1. 4H-SiC, chlorine–aluminum complex ($\mathrm{Cl_{C}}$–$\mathrm{Al_{Si}}$), 4H polytype, charge -1, spin 1/2, on the hexagonal site of C and the quasi-cubic site of Si, about C1 symmetry, nucleus: Cl with 2 Si at 2.17 to 2.47 Å and 1 Al at 2.25 Å, part of the defect, 2.47 Å from the atom with the most spin: DD-PBE0 on HSE06 geometries ³⁵Cl quadrupole coupling constant -17.0 MHz, atomic spin population (Voronoi partitioning) 0.018 electrons
2. monoclinic Ga$_2$O$_3$, chlorine–beryllium complex ($\mathrm{Cl_{O}}$–$\mathrm{Be_{Ga}}$), charge +1, spin 1/2, on the Ga site with 4 O at a mean 1.84 Å and the O site with 3 Ga at a mean 1.91 Å, about C1 symmetry, nucleus: Cl with 1 Be at 2.15 Å and 2 Ga at 2.36 to 2.40 Å, part of the defect, 2.89 Å from the atom with the most spin: PBEsol on HSE06 geometries ³⁵Cl quadrupole coupling constant 15.6 MHz, atomic spin population (Voronoi partitioning) 0.035 electrons
3. alpha-Al2O3 in R-3c, Cl on O's site next to Ge on Al's site, charge -1, spin 1/2, about C1 symmetry, nucleus: Cl with 3 Al at 2.12 to 2.22 Å and 1 Ge at 2.65 Å, part of the defect, 2.65 Å from the atom with the most spin: PBEsol on HSE06 geometries (remark: the sign means little, as η is near 1) ³⁵Cl quadrupole coupling constant 16.4 MHz